First-principles data

At the HSE06 on r2SCAN geometries level, an O atom (neighbours Ga at 1.82 Å (which has 4 O), Zn at 1.90 Å (4 O), In at 2.15 Å (5 O); 2.56 Å from the defect) at interstitial H (charge 0; as H on metal; nearest metals Zn at 1.8 Å, In at 2.7 Å, In at 3.0 Å, Zn at 3.4 Å and Zn at 3.5 Å) in underdense amorphous InGaZnO4 of density 5.24 g/cm³ (remark: a learned potential made the glass; this form is never the stable one in HSE06) shows an atomic s spin population ρs in the PAW sphere of 0.005 electrons and a spin-up minus spin-down p occupancy of the atom's PAW sphere of 0.076 electrons.